DFT results

KLi2LuSb2 [P-3m1, trigonal], (11-20) slab, 6.9 Å thick layer
functional: rMS-RPBEl
remark: doubtful: it includes the strain energy of another functional's geometry
γ_surf: 0.4 J m⁻²

B4V3 [Immm, orthorhombic], (010) slab, 6.0 Å thick layer
functional: HSE06 hybrid DFT
remark: doubtful: it includes the strain energy of another functional's geometry
γ_surf: 4.1 J m⁻²

CdHg2SeTe2 [Cmc21], (010) surface, 11.7 Å film
functional: DFT (PBEsol)
γ_surf: 0.2 J m⁻²

Au8Ir [I4/mmm, tetragonal], (110) slab, 18.2 Å thick layer
functional: DFT-LDA
remark: doubtful: it includes the strain energy of another functional's geometry
γ_surf: 1.7 J m⁻²

SrZn2 [P63/mmc, hexagonal], (10-10) slab, 10.0 Å thick layer
functional: MACE-MPA-0 (machine-learned potential)
γ_surf: 0.5 J m⁻²

CoCu2Ni3 [P4mm, tetragonal], (110) slab, 7.0 Å thick layer
functional: EAM (force field)
γ_surf: 1.8 J m⁻²

Co4IrRu2 [R3m, rhombohedral], (11-20) slab, 5.2 Å thick layer
functional: vdW-DF-C09
remark: doubtful: it includes the strain energy of another functional's geometry
γ_surf: 3.3 J m⁻²

ZnSeF [C2], (100) surface, 6.8 Å film
functional: HSE06 hybrid DFT
γ_surf: 0.1 J m⁻²

TaZn3 [P63/mmc, hexagonal], (0001) slab, 11.1 Å thick layer
functional: HSE06 hybrid DFT
remark: doubtful: it includes the strain energy of another functional's geometry
γ_surf: 1.8 J m⁻²

Bi2In3La [C2/c, monoclinic], (001) slab, 18.4 Å thick layer
functional: HSE06 hybrid DFT
remark: doubtful: it includes the strain energy of another functional's geometry
γ_surf: 0.3 J m⁻²

Ga2Al3AsSb4 [Cm], (010) surface, 8.6 Å film
functional: sX-LDA
remark: doubtful: it includes the strain energy of another functional's geometry
γ_surf: 0.7 J m⁻²

CN3Ta4 [P-6m2, hexagonal], (11-20) slab, 7.4 Å thick layer
functional: HSE06 hybrid DFT
remark: doubtful: it includes the strain energy of another functional's geometry
γ_surf: 3.3 J m⁻²

bismuth selenoiodide [Pnma, orthorhombic], (010) slab, 6.3 Å thick layer
functional: DFT-LDA
remark: doubtful: it includes the strain energy of another functional's geometry
γ_surf: 0.5 J m⁻²

CoRuTa [P63/mmc, hexagonal], (10-10) slab, 14.6 Å thick layer
functional: BEEF-vdW
remark: doubtful: it includes the strain energy of another functional's geometry
γ_surf: 2.6 J m⁻²

CGeSiSn [Pmm2, orthorhombic], (010) slab, 13.2 Å thick layer
functional: HSE12s
remark: doubtful: it includes the strain energy of another functional's geometry
γ_surf: 1.2 J m⁻²

GaRhZr4 [I422, tetragonal], (100) slab, 6.6 Å thick layer
functional: DFT (PBEsol)
γ_surf: 2.0 J m⁻²